Calculated properties

bixbyite In2O3 [Ia-3], Hf on In's site next to Zn on In's site, charge +1, spin 1/2, on the In site with 6 O at a mean 2.19 Å and the In site with 6 O at a mean 2.19 Å, about C1 symmetry, nucleus: In with 6 O at 2.12 to 2.34 Å, 4.77 Å from the atom with the most spin
functional: PBEsol on HSE06 geometries
remark: a lower, rearranged state exists
quadrupolar coupling constant CQ of ¹¹⁵In: -113 MHz
∫(ρ↑ − ρ↓) dV over the atom's Voronoi cell: 0.000 electrons